First-principles data

At the CCSD(T)//ωB97X-D3(BJ) level, the gas-phase dissociative ionization e⁻ + MoF4 → MoF3 + F⁺ + 2 e⁻ (remark: not checked against measurements) shows a thermochemical threshold energy at 0 K of 21.78 eV.
At the ωB97M-V//ωB97X-D3(BJ) level, the gas-phase dissociative electron attachment e⁻ + ZrH3Cl → ZrH2Cl⁻ + H (remark: not checked against measurements; a ground state's spin is unsure) shows a thermochemical threshold energy at 0 K of 1.98 eV.
According to r2SCAN-D4//ωB97X-D3(BJ), the gas-phase ion-pair formation e⁻ + InHMeCl → InHCl⁺ + CH3⁻ + e⁻ (remark: not checked against measurements) has a thermochemical threshold energy at 0 K of 10.05 eV.
At the B2GP-PLYP-D3(BJ)//ωB97X-D3(BJ) level, the gas-phase ion-pair formation e⁻ + SeH(SMe) → SeH⁻ + SMe⁺ + e⁻ (remark: not checked against measurements) shows a thermochemical threshold energy at 0 K of 9.35 eV.
According to B2GP-PLYP-D3(BJ)//ωB97X-D3(BJ), dissociative ionization of gaseous MnO(OH)$_2$ into Mn(OH)$_2$ + O⁺ + 2 e⁻ by electron impact (remark: not checked against measurements; the double hybrid and the other functionals disagree; spin-contaminated) has a thermochemical threshold energy at 0 K of 15.83 eV.
According to ωB97M-V//ωB97X-D3(BJ), the gas-phase DEA pathway of ZrF$_4$(CO) with ZrF$_4$⁻ as the ionic fragment and CO as the neutral fragment (remark: not checked against measurements) has a thermochemical threshold energy at 0 K of -0.28 eV.
At the PBE0-D3(BJ)//ωB97X-D3(BJ) level, the gas-phase dissociative ionization e⁻ + CuCl(vtms) → Cu(vtms)⁺ (rearranged) + Cl + 2 e⁻ (vtms: vinyltrimethylsilane) (remark: not checked against measurements) shows a thermochemical threshold energy at 0 K of 10.51 eV.
At the CCSD(T)//ωB97X-D3(BJ) level, Cl⁻ production by DEA to gas-phase HfF$_2$Cl$_2$ with HfF$_2$Cl as the neutral fragment (remark: not checked against measurements) shows a thermochemical threshold energy at 0 K of 1.73 eV.
According to B2GP-PLYP-D3(BJ)//ωB97X-D3(BJ), the dissociative attachment of a free electron to ScCl$_2$(NCO) (gas phase, products ScCl(NCO)⁻ and Cl) (remark: not checked against measurements) has a thermochemical threshold energy at 0 K of 3.65 eV.
According to CCSD(T)//ωB97X-D3(BJ), dissociative ionization of gaseous SrF by electron impact to give Sr + F⁺ + 2 e⁻ (remark: not checked against measurements) has a thermochemical threshold energy at 0 K of 22.77 eV.
According to r2SCAN-D4//ωB97X-D3(BJ), Ge(OH)⁺ formation from gas-phase GeF(OH) (e⁻ + GeF(OH) → Ge(OH)⁺ + F + 2e⁻) (remark: not checked against measurements) has a thermochemical threshold energy at 0 K of 12.63 eV.
According to PBE0-D3(BJ)//ωB97X-D3(BJ), e + SnH(CF$_3$) → CF$_3$ + SnH+ + 2e (dissociative ionization, gas phase) (remark: not checked against measurements) has a thermochemical threshold energy at 0 K of 9.57 eV.